Computed values

[r2SCAN] monoclinic Ru2O5 (C2/c): volume = 10.6 Å³ per atom
[r2SCAN+rVV10] rhombohedral GeSiN2S (R-3m): density = 4.20 g/cm³, energy above competing phases = 307 meV/atom, cohesive energy = 4.80 eV/atom